Calculated properties

Formula  Space group  Functional  Result
orthorhombic Sr₂Pa(SH)S₄  Cmc2₁, no. 36  r2SCAN meta-GGA  stiffness matrix element C11 106 GPa; stiffness matrix element C12 20.2 GPa; stiffness matrix element C13 24.5 GPa; stiffness matrix element C22 61.5 GPa; stiffness matrix element C23 26.3 GPa; stiffness matrix element C33 56.7 GPa
tetragonal Ba₂InGa₃Sn₄  P4̄m2, no. 115  r2SCAN meta-GGA  stiffness matrix element C11 58.7 GPa; stiffness matrix element C12 53.4 GPa; stiffness matrix element C13 24.9 GPa; stiffness matrix element C33 76.8 GPa; stiffness matrix element C44 25.0 GPa; stiffness matrix element C66 11.2 GPa